Simulation summary

Crystal; Case; Functional; Remark; Em of the S–vacancy complex on Rh sites, ∥ [-101] [eV]; Em of the S–vacancy complex on Rh sites, ∥ [1-21] [eV]; Em^[-101] (S interstitial/interstitialcy) [eV]; Em^[1-21] (S interstitial/interstitialcy) [eV]
S diffusion along the Rh(111)/Al-terminated α-Al2O3(0001) coincidence interface; 3:1 surface unit cells, twist angle 30°, in-plane strain in Al2O3 of -2.2% and -2.2%; RPBE; "the same calculation in r2SCAN missed its lab check; an idealized interface; the cell's two interfaces act on each other across the thin layer"; 1.07; 1.07; 0.78; 0.78